{"formula": "10-cation-layer free-standing (11-20) slab of hexagonal wurtzite ZnO (P63mc)", "case": "with 1 × (3 O replaced by 2 N) on each face per 29 Å² cell", "xc": "one-shot HSE06 on r2SCAN+rVV10 orbitals and geometries", "remark": "this method missed its lab check; the k-mesh can miss a band edge", "ionization energy from the bulk VBM averaged over both surfaces [eV]": 6.51}
{"formula": "substitutional Cu on Al sites at the NiAl(110)/O-terminated α-quartz SiO2(0001) coincidence interface", "case": "substituting on the most open Al site, one solute atom per 1.74 nm², matched at 15:8 surface cells, rotated by 30°, SiO2 strained by 2.9% and 0.8%", "xc": "r2SCAN meta-GGA", "remark": "not checked against measurements; an idealized interface, with no sites tried inside the SiO2; the partner has distorted", "solute segregation energy, referenced to a substitutional site in bulk NiAl (negative values favour segregation) [eV]": 0.22}
{"formula": "gas-phase reaction TiCl3(NEt2) → TiCl2(NEt2) + Cl", "xc": "PBE0-D3(BJ)", "reaction enthalpy for bond cleavage at 298 K [kJ/mol]": 400.5, "ΔS of reaction at T = 298 K and p = 1 bar [J/(mol K)]": 141}
{"formula": "GaN", "sg": "No. 186", "case": "deformation-type intrinsic stacking fault (I2) on (0001), under 3% tensile strain along the plane's normal, counting the work against that constant stress", "xc": "HSE06 on r2SCAN geometries", "remark": "not checked against measurements", "planar fault energy [mJ/m²]": 57.6}
{"formula": "bare Ru(0001)", "case": "reaction Hf(NMe2)4 → Hf(NMe2)3* + NMe2* (Hf(NMe2)4 = tetrakis(dimethylamido)hafnium) at a full inhibitor layer of trimethylamine (bound by NMe3 → C3H8N* + ½ H2; 3.2 per nm²), less one molecule per cell,, 1.57 nm² cell, gas at 10 Pa", "xc": "transition-state theory on optB88-vdW//r2SCAN+rVV10", "remark": "not checked against measurements; from a constrained structure, not a true saddle; the inhibitors move aside, over an unknown barrier; with estimated vibrations", "base-10 logarithm of the unimolecular rate constant from the adsorbed state in s⁻¹ at 250 °C": 1.8}
{"formula": "the reaction Si2H6* + Cl* → SiH3SiH2* + HCl* on Rh(111) precovered with 6.0 Cl per nm²", "case": "1.01 nm² cell", "xc": "r2SCAN+rVV10//rev-vdW-DF2", "remark": "the same calculation in rev-vdW-DF2 missed its lab check on clean surfaces' barriers; it may split as it lands; the path may rise further; only an estimate, as no saddle converged; the slab's lower magnetic state isn't used", "reaction barrier referenced to the separately adsorbed reactants [eV]": 0.24}
{"formula": "ScRh3", "sg": "Pm-3m", "xc": "r2SCAN meta-GGA", "remark": "not checked against measurements", "squared Drude plasma energy [eV²]": 35.8}
{"formula": "gas-phase reaction SiH3(OtBu) → SiH2(OtBu) + H", "xc": "ωB97M(2)//PBE0-D3(BJ)", "reaction enthalpy for bond cleavage at 298 K [kJ/mol]": 387.5}
{"formula": "Ni3Sn", "sg": "P63/mmc", "xc": "RPBE + Boltzmann transport", "remark": "the same calculation in r2SCAN missed its lab check", "electrical resistivity due to phonon scattering at 295 K, current along a [μΩ cm]": 19.6, "c-axis phonon-limited resistivity at 295 K [μΩ cm]": 7.58, "directionally averaged electron-phonon resistivity at 295 K [μΩ cm]": 12.8}
{"formula": "ordered Hf0.5Zr0.5O2", "sg": "No. 7", "case": "H at an interstitial site neighboring H at an interstitial site, polar orthorhombic phase, Hf and Zr in alternate (001) planes, charge -2, atom: O with 2 Hf at 2.05 to 2.44 Å, 2 Zr at 2.09 to 2.33 Å and 2 O at 2.45 to 2.50 Å, 2.2 Å from the defect", "xc": "PBEsol ΔSCF on r2SCAN geometries", "remark": "such values missed their lab check", "oxygen 1s core-electron binding energy minus its value at the same site in the defect-free lattice [eV]": -0.41, "O 1s XPS chemical shift vs. the mean of all oxygen sites in the defect-free crystal [eV]": -0.63}
{"formula": "the aqueous equilibrium [Ru(H2O)6]²⁺ + SO4²⁻ ⇌ [Ru(SO4)(H2O)5] + H2O", "case": "ligand, in any protonation state: sulfate", "xc": "DLPNO-CCSD(T)/CBS//B3LYP-D4 plus ωB97M-V/SMD solvation with no outer waters", "remark": "the same calculation in ωB97M-V/SMD missed its lab check; the method's mean absolute error on like measurements is 9.5 log units; a structure keeps a stray imaginary mode", "lg K for complex formation at 25 °C": 12.5}
{"formula": "La–Ce co-doped polar o-phase Hf0.5Zr0.5O2 (Pca2_1) with La on 12.5% and Ce on 6.25% of cation sites, compensated by vacancies on 3.12% of O sites", "case": "stress-free, one quasi-random Hf13Zr13La4Ce2O62 cell", "xc": "r2SCAN meta-GGA", "remark": "the polar phase is strongly distorted", "orientationally averaged static dielectric constant, clamped cell": 27.7, "low-frequency dielectric constant along [100], the long axis, at constant strain": 24.3, "b-axis static k value at fixed strain": 28.3, "clamped static relative permittivity along the polar axis c": 30.5}